Computed values

cubic yttria, Si-for-Y substitution (Si(Y)), yttrium site having 6 oxygen neighbours, mean distance 2.28 Å, excess of spin-up over spin-down worth 1 μB at charge +2 and 0 μB at charge +1 | HISS + one-dimensional multiphonon theory with HSE06 coupling (remark: the host also self-traps holes; such values missed their lab check badly, and real capture can be far faster) | direct MPE hole capture cross section at 300 K (initial charge +1) 3.9e-19 cm²